DFT results

At the PBEsol level, chalcopyrite MgSiN2 in I-42d, #122 (ε_biax = +2.4% in the (001) plane, all other strains zero) (remark: doubtful) shows a hole effective mass (harmonic mean over directions) of 1.407 m0. According to SCAN, SnSi3O6 in R3 has a hole effective mass (harmonic mean over directions) of 0.486 m0. According to LDA, C2H5N11O2 in P-1, #2 (at p = 1.5 GPa) (remark: doubtful) has a hole effective mass (harmonic mean over directions) of 6.650 m0. According to vdW-DF-cx, MgPb3TeS2Se in P1 (at 1.5 GPa) has a hole effective mass (harmonic mean over directions) of 0.250 m0. At the WC level, a 2D slab of BiOI (in-plane ε_xx = ε_yy = +1.5%) shows a hole effective mass (harmonic mean over directions) of 0.518 m0. According to r²SCAN-L, CaLa2O4 in Fd-3m, #227 has a hole effective mass (harmonic mean over directions) of 2.341 m0. At the r²SCAN level, SrAg2S2 in I41/amd (+1.5% uniaxial strain along [100], other dimensions held) shows a hole effective mass (harmonic mean over directions) of 0.527 m0, a strain-induced change in total energy of 0.947 meV/atom and a uniaxial stress σ (positive in tension) of 0.938 GPa. According to PBEsol, InSc4N5 in I4/m, #87 (+0.75% isotropic strain within the (001) plane) has a hole effective mass (harmonic mean over directions) of 0.432 m0, a strain-induced change in total energy of 1.496 meV/atom and a half-trace of the in-plane stress tensor (compression negative) of 2.965 GPa.